DFT results

| Compound | Symmetry | Theory | Calculated smallest direct gap [eV] |
|---|---|---|---|
| PbC2O4 (lead oxalate) | P-1 | HSE06 | 4.18 |
| Tl2GeTe3 | P21/c | HSE06 | 0.81 |
| GaKSe2 | I-42d | HSE06 | 2.73 |
| TaRb2SbO6 | Fm-3m | HSE06 | 3.98 |